Formula & Case & Theory & Remark & Result \\
\hline
Ru at the Σ3 (111)[1-10] symmetric tilt grain boundary in fcc Rh & one solute atom per 0.75 nm² & RPBE & only its sign in r2SCAN was checked against measurements & solute-induced change in the work of separation per solute atom in the Rice-Wang model, solute staying where cleavage leaves it (negative = embrittling) 0.30 eV \\
bare β-Si3N4(0001) & C atom (in C2H5S; bonded to 3 H and C) of reacted EtSH (split into C2H5S (on N and Si) and H (on Si)), coverage 0.67 per nm² & r2SCAN on r2SCAN+rVV10 geometries & the surface is metastable, as it has a lower form; other products may be lower & ground-state partial charge on C from Bader analysis -0.03 e; final-state Bader charge of C, including the core-hole charge -1.10 e; extra electrons in the adsorbate's Bader volumes with the core hole relative to the ground state (overestimate of charge transfer) 0.20 \\
chlorinated monoclinic HfO$_{2}$($\bar{1}$11) surface at a Cl coverage of 9.2 nm⁻² & reaction Hf* + 4 Cl* + 2 CO(g) → Hf vacancy + HfCl4(CO)2(g) at a top Hf atom (originally bonded to 4 O and 3 Cl), A = 1.31 nm² per surface cell & rev-vdW-DF2//r2SCAN+rVV10 & not checked against measurements; includes the strain of a crowded layer; may include a rearrangement of the surface & ΔE$_{overall}$ per atom removed 0.26 eV \\
interstitial H near the Si$_{3}$N$_{4}$/Si(111) interface & depth of 3.3 Å in amorphous Si$_{3}$N$_{4}$ from interface 1, 1 N neighbor(s) in charge state +1, 1 Si neighbor(s) in charge state -1 & HSE06 & one site in one model; one charge is only metastable; this method missed its lab check & E$_{t}$ − E$_{v}$ (+1/-1), Si 1.25 eV; E$_{C}$ − E$_{t}$ (+1/-1, Si) -0.12 eV; (+1/-1) charge transition level above the VBM of amorphous Si$_{3}$N$_{4}$ 2.72 eV; E$_{c}$ − E(+1/-1), amorphous Si$_{3}$N$_{4}$ 1.72 eV \\